Calculated properties

Crystal & Space group & Theory & Formation energy [eV per atom] \\
\hline
ErCu4Cd & F-43m & r2SCAN meta-GGA & -0.28 \\